Simulation summary

With r2SCAN, we obtain for Sr₄Ti₄O₁₁ (strontium titanium oxide) in #38 a calculated E_gap of 0.00 eV. With r2SCAN+U, we obtain for the (001) surface of AgMgNiF₆ (silver magnesium nickel fluoride) in #15 (terminated by half a layer of Ag, with 3 F beneath, from the bulk band edges) an E_vac − E_VBM of 7.36 eV. Calculations on the (101̄0) surface of La₂Al₂I (lanthanum aluminum iodide) in #194 (Al₂I-terminated, with 4 La beneath) with r2SCAN+rVV10 yield a work function φ of 3.92 eV. With HSE06, we obtain for the (102̄) surface of Ca₄Ta₂O₉ (calcium tantalum oxide) in #14 (Ca₂O-terminated, with O beneath, from the bulk band edges) an E_vac − E_CBM of 0.32 eV. Calculations on the (001) surface of intermetallic La₃Mn₄Sn₄ in #71 (terminated by half a layer of LaSn₂, with La beneath) with r2SCAN yield a mean tensile surface stress (τ_11 + τ_22)/2 of 0.9 N/m. With r2SCAN with HSE06 band edges, we obtain for the point defect V_O in BaGa₄O₇ (barium gallium oxide) in #31 (Wyckoff site 4b, x = 0.13, y = 0.72, z = 0.86, growth conditions minimizing the defect formation energy) (remark: further charges may be stable) a formation energy for E_F in the middle of the band gap of -0.40 eV. Calculations on the (101) surface of Tb3Al2 in P42/mnm (ending in Tb over Al) with r2SCAN yield a vertical relaxation of surface terbium (negative towards the centre of the slab) of -0.10 Å. Calculations on Al on Sn's site in Zn2SnO4 in P4122 with HSE06 yield a (+/−) transition level above the valence band of 0.97 eV and a (+/−) transition level below the conduction band of 2.35 eV. Calculations on the (110) surface of Sr2CrNbO6 in Fm-3m (ending in half a plane of O over Sr2CrNbO2, from the bulk band edges) with HSE06 yield an E_vac − E_VBM of 6.61 eV. With HSE06, we obtain for the (111) surface of lacunar spinel AlMo₄S₈ in #216 (Mo-terminated, with 3 S beneath, from the bulk band edges) an E_vac − E_VBM of 3.76 eV. Calculations on the point defect Ti_Pb in tetragonal lead(II) titanate with DD-RSH-CAM (remark: further charges may be stable) yield a (2+/+) double donor level above the valence band of 1.47 eV, a (2+/+) double donor level below the conduction band of 2.38 eV, a (+/0) donor level above the valence band of 2.55 eV and a (+/0) donor level below the conduction band of 1.30 eV. Calculations on the point defect V_Sn in ordered ZnSn₀.₅Si₀.₅As₂ in #82 with r2SCAN with HSE06 band edges (remark: further charges may be stable) yield a luminescence band width at 300 K for capture of a hole by the defect with charge -3 of 0.19 eV. With HSE06, we obtain for Fᵢ–Al_Ge in α-germanium a pair binding energy (p-type limit, E_F = E_v, isolated defects minus complex) of 1.22 eV, a pair binding energy (E_F = E_v + E_g/2, isolated defects minus complex) of 0.72 eV, a pair binding energy (n-type limit, E_F = E_c, isolated defects minus complex) of 0.33 eV and a pair binding energy (neutral defects, isolated defects minus complex) of 1.47 eV. With r2SCAN with HSE06 band edges, we obtain for the point defect Sn_In in ordered In₀.₂₅Ga₀.₇₅N in #156 a (+/0) donor level above the valence band of 1.84 eV and a (+/0) donor level below the conduction band of 0.02 eV. With r2SCAN with HSE06 band edges, we obtain for the point defect Hg_Al in defect chalcopyrite HgAl₂Se₄ in #82 (on the 2b lattice site at 0, 0, 0.5) (remark: further charges may be stable) a (3+/+) transition level above the valence band of 0.34 eV, a (3+/+) transition level below the conduction band of 2.07 eV, a (0/−) acceptor level above the valence band of 0.78 eV and a (0/−) acceptor level below the conduction band of 1.63 eV. Calculations on Si on Mg's site in bridgmanite (MgSiO3) in Pnma with r2SCAN with HSE06 band edges (remark: further charges may be stable) yield a number of unpaired electrons in the +2 charge state of 0.00, a number of unpaired electrons in the +1 charge state of 1, a number of unpaired electrons in the 0 charge state of 0.00 and a number of unpaired electrons in the -2 charge state of 0.00. With r2SCAN with HSE06 band edges, we obtain for the point defect V_Mn in 2-manganese tetraphosphide in #2 (remark: further charges may be stable) a (0/−) acceptor level above the valence band of 0.03 eV, a (0/−) acceptor level below the conduction band of 1.50 eV, a (−/2−) double acceptor level above the valence band of 1.04 eV and a (−/2−) double acceptor level below the conduction band of 0.49 eV. Calculations on Al on Be's site in Zn3BeSe4 in I-42m with r2SCAN with HSE06 band edges yield a (+/0) donor level above the valence band of 2.95 eV and a (+/0) donor level below the conduction band of 0.03 eV. Calculations on the (101) surface of CuGaSeS in #24 (Se-terminated, with Ga beneath, from the bulk band edges) with r2SCAN yield an E_vac − E_VBM of 5.18 eV. Calculations on In₃SeCl₇ in #156 with r2SCAN+rVV10 yield a monolayer strain on release from the crystal of 0.2 %, a d_interlayer (bulk) of 6.01 Å and a minimum interatomic separation between neighbouring layers of 3.59 Å. With HSE06, we obtain for the point defect V_F in BaGaF₅ (barium gallium fluoride) in #19 (on the 4a site, fractional coordinates 0.12, 0.65, 0.17) a (+/−) transition level above the valence band of 6.64 eV and a (+/−) transition level below the conduction band of 1.90 eV. Calculations on the (001) surface of SrCu₂O₃ (strontium copper oxide) in #65 (terminated by half a layer of Sr, with Cu₂O₃ beneath, from the bulk band edges) with r2SCAN yield an E_vac − E_CBM of 0.90 eV. With r2SCAN, we obtain for the (100) surface of YCuSb₂ (yttrium copper antimonide) in #129 (YCuSb₂-terminated, with YCuSb₂ beneath) a mean tensile surface stress (τ_11 + τ_22)/2 of 1.0 N/m. Calculations on the point defect Va_O in cubic hafnium vanadate in #205 (24d: 0.06, 0.7, 0.41) with r2SCAN with HSE06 band edges (remark: further charges may be stable) yield a (2+/+) double donor level above the valence band of 3.16 eV and a (2+/+) double donor level below the conduction band of 0.98 eV.